Computed values

Task: estimate the DFT (r2SCAN) result for Hg₈Zn₄Se₆TeS₅ (space group No. 8).
Answer: calculated density 6.935 g/cm^3, mean nearest-neighbour (NN) spacing 2.520 angstrom, a 42.31 angstrom, lattice parameter b 4.180 angstrom, unit-cell parameter c 7.220 angstrom and β (conventional cell) 99.76 degrees